Simulation summary

freestanding polar orthorhombic (Pmn2_1) HfO2 (101) slab with 6 cation layers, hkl with respect to a = 3.4 Å, b = 5.1 Å, c = 3.8 Å, both surfaces with 2 adsorbed H2O per 26 Å² supercell, surfaces named by the as-cut polarization direction by r2SCAN+rVV10 (remark: not checked against measurements; the film left that phase as it relaxed, and what it became depends on the search) -> surface excess energy per unit area relative to the parent crystal and gaseous H2O at 0 K, averaged over both sides -0.273 J/m², relative energy ΔE taking the bulk m-phase (P21/c) and isolated H2O at 0 K as zero 35.8 meV per cation